Simulation summary

- NiAl (110), bare, bis(ethylcyclopentadienyl)ruthenium adsorbed, 0.92 nm² cell, gas at 10 Pa: transition-state theory on r²SCAN+rVV10 (remark: not checked against measurements; crowded by its periodic images) log10 of the equilibrium fractional coverage by the intact molecule at 250 °C, ignoring reactions -4.6
- Cu₂O(100) with a bridging-OH density of 5.6 nm⁻² (copper native-oxide model), holding the O-MoO₂Br* left when MoO₂Br₂ reacts with O-H* and releases HBr, H2 adsorbed, 1.43 nm² cell: HSE06-D3(BJ)//r²SCAN+rVV10 (remark: not checked against measurements) adsorption energy of the intact molecule, negative when bound -0.07 eV
- amorphous HfO2 with 6.7 OH per nm², reaction [C6H6N]* + Hf(OiPr)4 → OiPr* + [C6H6N]Hf(OiPr)3 (Hf(OiPr)4 = tetraisopropoxohafnium) at a full inhibitor layer of aniline (bound by aniline + OH* → C6H6N* + H2O; 4.2 per nm²), 1.19 nm² cell: r²SCAN+rVV10 (remark: not checked against measurements; one patch of a glass that a learned potential made) reaction energy from the separated reactants to the adsorbed products -0.39 eV
- amorphous InGaZnO4 with 6.9 OH per nm², reaction MoOCl4 → MoOCl3* + Cl*, 1.16 nm² cell, gas at 10 Pa: transition-state theory on rev-vdW-DF2//r²SCAN+rVV10 (remark: this method missed its lab check on sticking probabilities; a higher saddle may lie on the way; one patch of a glass that a learned potential made; other bonds change too; the slab has a lower form) common logarithm of the rate coefficient for the reverse process (per second) at 250 °C 11.1
- bare C54 TiSi₂(001) surface, MoCl5 adsorbed on a full inhibitor layer of ethanol (bound by EtOH → C2H5O* + H*; 5.1 per nm²), 1.57 nm² cell: transition-state theory on optB88-vdW//r²SCAN+rVV10 (remark: not checked against measurements; the adsorbed precursor is ionized, so this holds only at about one per cell; the slab has a lower form; with estimated vibrations) E_a(molecular desorption, 400 °C) in the Arrhenius rate law 1.30 eV, common logarithm of k_des in s⁻¹ for the molecularly adsorbed species leaving intact at 250 °C 4.3, common logarithm of k_des in s⁻¹ for the molecularly adsorbed species leaving intact at 400 °C 7.1, common logarithm of k_des in s⁻¹ for the molecularly adsorbed species leaving intact at 550 °C 8.9
- (0001) surface of wurtzite CoO bearing 5.7 bridging OH groups per square nanometre, representing cobalt native oxide, reaction C2H5O* → C2H4O + H* at a full inhibitor layer of ethanol (bound by EtOH + OH* → C2H5O* + H2O; 5.7 per nm²), 1.40 nm² cell: rev-vdW-DF2//r²SCAN+rVV10 (remark: r2SCAN+rVV10 missed its lab check on layers' densities and losses; an unconfirmed saddle; the saddle may be that of another motion; this method nearly closes the oxide's gap) activation energy barrier 1.08 eV
- Ru(0001) with 1 ML of H in fcc hollow sites, reaction Hf(NMe2)4 → Hf(NMe2)3* + NMe2* (Hf(NMe2)4 = tetrakis(dimethylamido)hafnium), 1.01 nm² cell: RPBE//r²SCAN+rVV10 (remark: r2SCAN+rVV10 missed its lab check on barriers; from a constrained structure, not a true saddle) reaction barrier from the adsorbed state 1.25 eV, apparent activation energy relative to the separated reactants 2.56 eV
- amorphous SiO₂ with 4.1×10¹⁴ OH/cm², reaction CoCp(CO)2 → Co(C5H5)(CO)* + CO (CoCp(CO)2 = dicarbonyl(cyclopentadienyl)cobalt) at a full inhibitor layer of bis(dimethylamino)dimethylsilane (bound by SiMe2(NMe2)2 + H* → SiC4H12N* + C2H7N; 2.1 per nm²), less one molecule per cell,, 1.45 nm² cell, gas at 10 Pa: transition-state theory on r²SCAN+rVV10 (remark: not checked against measurements; one patch of a glass that a learned potential made; the reference layer relaxed to a lower form; the slab has a lower form; with estimated vibrations) log10(r_net / s⁻¹) per site at 150 °C, competing reactions neglected -18.7, log10(r_net / s⁻¹) per site at 250 °C, competing reactions neglected -15.0, log10(r_net / s⁻¹) per site at 350 °C, competing reactions neglected -12.6
- bare TiN(100), reaction Mo(CO)6 → Mo(CO)5* + CO* at a full inhibitor layer of 1,2,4-triazole (bound by triazole → C2H2N3* + ½ H2; 5.6 per nm²), less one molecule per cell,, 1.78 nm² cell: rev-vdW-DF2//r²SCAN+rVV10 (remark: not checked against measurements; from a constrained structure, not a true saddle; its electronic state is in doubt) apparent activation energy relative to the separated reactants 3.78 eV, reaction barrier from the adsorbed state 4.45 eV, E_TS(inhibited) − E_TS(uninhibited), each at its best site 4.35 eV
- amorphous MoO₃, OH coverage 4.1 nm⁻² (native MoOx model), reaction BuPO3H2* → BuPO3H2 at a full inhibitor layer of butylphosphonic acid (bound by BuPO3H2 + OH* → PC4H10O3* + H2O; 3.4 per nm²), 1.46 nm² cell: HSE06-D3(BJ)//r²SCAN+rVV10 (remark: r2SCAN+rVV10 missed its lab check on layers' densities and losses; from a constrained structure, not a true saddle; one patch of a glass that a learned potential made) activation energy barrier 1.06 eV
- bare Cu(100), reaction [C6H6N]* + MoCl5 → Cl* + [C6H6N]MoCl4* at a full inhibitor layer of aniline (bound by aniline → C6H6N* + ½ H2; 3.9 per nm²), 1.01 nm² cell, gas at 10 Pa: transition-state theory on rev-vdW-DF2//r²SCAN+rVV10 (remark: not checked against measurements; from a constrained structure, not a true saddle; the top may be a constrained point on the way into the layer; with estimated vibrations) common logarithm of the rate coefficient for the reverse process (per second) at 400 °C -3.9, log10 of the reaction probability per surface collision at 400 °C -11.5
- bare W(110), reaction C7H18NO2Si* → C3H8N* + C4H10O2Si* at a full inhibitor layer of (3-aminopropyl)triethoxysilane (bound by APTES → SiC7H18NO2* + C2H5O*; 1.3 per nm²), 1.48 nm² cell: transition-state theory on rev-vdW-DF2//r²SCAN+rVV10 (remark: r2SCAN+rVV10 missed its lab check on layers' densities and losses; with estimated vibrations) Arrhenius activation energy E_a,f of the forward step, T = 250 °C 0.71 eV, log10 of the forward rate constant in s⁻¹ at 250 °C 6.3, log10 of the forward rate per site in s⁻¹ at 250 °C, ignoring the reverse reaction 6.3
- amorphous Si₃N₄ with surface densities of 4.3 NH₂ and 4.3 NH per nm², reaction [C8H17O3P]H* + Hf(NMe2)4 → [C8H17O3P]Hf(NMe2)3* + HNMe2 (Hf(NMe2)4 = tetrakis(dimethylamido)hafnium) at a full inhibitor layer of octylphosphonic acid (bound by OctPO3H2 + NH2* → PC8H18O3* + NH3; 4.3 per nm²), less one molecule per cell,, 1.16 nm² cell, gas at 10 Pa: transition-state theory on r²SCAN+rVV10 (remark: not checked against measurements; its edge-sharing tetrahedra may be unusually reactive; one patch of a glass that a learned potential made; the reference layer relaxed to a lower form; the slab has a lower form; with estimated vibrations) −k_B d ln k_des/d(1/T) of the gaseous product at 250 °C 0.61 eV, log₁₀ of the Arrhenius prefactor for desorption of the gaseous reaction product, in s⁻¹, at 250 °C 18.1, log10 k_des (k_des in s⁻¹) for the gaseous product at 250 °C 12.3
- hydroxylated (0001) surface of hexagonal La₂O₃ with 10.0 OH groups per nm², reaction O-H* + HfCl4 → O-HfCl3* + HCl at a full inhibitor layer of butanethiol (bound by BuSH + OH* → C4H9S* + H2O; 5.8 per nm²), less one molecule per cell,, 1.20 nm² cell, gas at 10 Pa: transition-state theory on rev-vdW-DF2//r²SCAN+rVV10 (remark: not checked against measurements; from a constrained structure, not a true saddle; the slab has a lower form; the surface has many forms, and lower ones may exist; the true top may be higher; with estimated vibrations) Arrhenius activation energy of the surface reaction starting from the adsorbed state at 250 °C 0.68 eV, log10 of the forward rate constant from the adsorbed state (s⁻¹) at 250 °C 5.7, log10 of the reaction probability per surface collision at 250 °C -7.2
- bare cubic TaN(100), distorted, pentakis(dimethylamido)tantalum adsorbed on a full inhibitor layer of bis(dimethylamino)dimethylsilane (bound by SiMe2(NMe2)2 → SiC4H12N* + C2H6N*; 1.3 per nm²), 1.54 nm² cell: transition-state theory on rev-vdW-DF2//r²SCAN+rVV10 (remark: not checked against measurements; its electronic state is in doubt; the ideal slab's distortion is peculiar to this cell; with estimated vibrations) common logarithm of k_des in s⁻¹ for the molecularly adsorbed species leaving intact at 150 °C 12.0
- bare Co(0001), reaction [C4H9O3P]H* + MoO2Cl2 → [C4H9O3P]MoOCl2(OH)* at a full inhibitor layer of butylphosphonic acid (bound by BuPO3H2 → PC4H10O3* + ½ H2; 5.4 per nm²), less one molecule per cell,, 1.47 nm² cell: rev-vdW-DF2//r²SCAN+rVV10 (remark: not checked against measurements; the top may be a constrained point on the way into the layer) apparent activation energy relative to the separated reactants 0.24 eV
- amorphous Ta₂O₅ with 4.7×10¹⁴ OH/cm², reaction C2H5O* + H2 → EtOH + H* at a full inhibitor layer of ethanol (bound by EtOH + OH* → C2H5O* + H2O; 4.7 per nm²), 1.27 nm² cell, gas at 10 Pa: transition-state theory on ωB97M-V//r²SCAN+rVV10 (remark: r2SCAN+rVV10 missed its lab check on layers' densities and losses; a higher saddle may lie on the way; an unconfirmed saddle; one patch of a glass that a learned potential made; the slab has a lower form; with estimated vibrations) Arrhenius activation energy of the surface reaction starting from the adsorbed state at 250 °C 1.39 eV, log10 of the forward rate constant from the adsorbed state (s⁻¹) at 250 °C -1.7, log10 of the reaction probability per surface collision at 250 °C -17.3
- Si₀.₅Ge₀.₅(100)-(2×1) slab with one Cl adsorbed on each atom of the surface dimers, reaction SiCl4 → SiCl3* + Cl* (opening one of the surface's Si-Ge bonds), 1.22 nm² cell: r²SCAN+rVV10 (remark: one random arrangement of the alloy) d(Si–Ge) of the new bond in the product 2.45 Å, d(Cl–Si) of the new bond in the product 2.07 Å
- AlN(0001), with NH2 on three in four of the top Al atoms and NH3 on the rest, reaction N-H* + Si(nPr)(OMe)3 → N-Si(nPr)(OMe)2* + MeOH (Si(nPr)(OMe)3 = trimethoxy(propyl)silane), 1.00 nm² cell: optB88-vdW//r²SCAN+rVV10 (remark: r2SCAN+rVV10 missed its lab check on barriers; a higher saddle may lie on the way; an unconfirmed saddle; the polar slab has an unscreened field) reaction barrier from the adsorbed state 2.07 eV, apparent activation energy relative to the separated reactants 1.07 eV
- H-passivated 4H-SiC(0001) with one H atom per top-layer Si, methoxo(methyl)bis(methylcyclopentadienyl)hafnium adsorbed, 0.98 nm² cell, gas at 10 Pa: transition-state theory on optB88-vdW//r²SCAN+rVV10 (remark: not checked against measurements; on the hexagonally stacked one of this polytype's two terraces) log10 of the equilibrium fractional coverage by the intact molecule at 250 °C, ignoring reactions -6.7
- Si(100)-(2×1):NH₂,H (one pair per dimer, NH₂ confined to one side of the dimer row), tricarbonyl(2,3-dimethylbutadiene)ruthenium adsorbed, 1.18 nm² cell: ωB97M-V//r²SCAN+rVV10 (remark: not checked against measurements) adsorption energy of the intact molecule, negative when bound -0.66 eV
- clean NiSi(010) (Pnma setting, b the shortest axis), reaction [C6H5N]H* + Hf(NMe2)4 → [C6H5N]Hf(NMe2)3* + HNMe2 (Hf(NMe2)4 = tetrakis(dimethylamido)hafnium) at a full inhibitor layer of aniline (bound by aniline → C6H6N* + H*; 2.7 per nm²), 1.13 nm² cell, gas at 10 Pa: transition-state theory on optB88-vdW//r²SCAN+rVV10 (remark: not checked against measurements; an unconfirmed saddle; other bonds change too; the slab has a lower form; with estimated vibrations) Arrhenius activation energy of the surface reaction starting from the adsorbed state at 250 °C 1.35 eV, log10 of the forward rate constant from the adsorbed state (s⁻¹) at 250 °C -4.7, common logarithm of the rate coefficient for the reverse process (per second) at 250 °C 4.0, log10 of the reaction probability per surface collision at 250 °C -12.2
- disordered RuO2 layer on Ru(0001), with 3.8 OH per nm² (a model of ruthenium's native oxide), carrying the product of O-H* + MoOF4 → O-MoOF3* + HF, reaction MoOF3* + H2 → MoHF3(OH)*, 1.57 nm² cell, gas at 10 Pa: transition-state theory on optB88-vdW//r²SCAN+rVV10 (remark: not checked against measurements; its electronic state is in doubt; one patch of a glass that a learned potential made; with estimated vibrations) log10 of the forward rate constant from the adsorbed state (s⁻¹) at 250 °C -8.7
- amorphous Si₂N₂O (1.7 NH₂/nm², 3.4 OH/nm², 3.4 NH/nm²), reaction N-H* + Mo(PhEt)2 → N-Mo(PhEt)(PhEt·H)* (Mo(PhEt)2 = bis(ethylbenzene)molybdenum), 1.18 nm² cell: optB88-vdW//r²SCAN+rVV10 (remark: not checked against measurements; its edge-sharing tetrahedra may be unusually reactive; one patch of a glass that a learned potential made; the slab has a lower form) reaction energy from the separated reactants to the adsorbed products 0.43 eV